orthorhombic perovskite SmFeO3 / r2SCAN+U / electric field gradient (EFG) V_zz at iron nuclei: 1.28 ×10²¹ V/m² / Fe-site field-gradient asymmetry parameter: 0.52
KBi3O4Cl2 (Cmcm) / r²SCAN / electron m* (∥ a): 0.34 m_0 / electron m* (∥ c): 0.38 m_0 / electron m* (∥ b): 1.0 m_0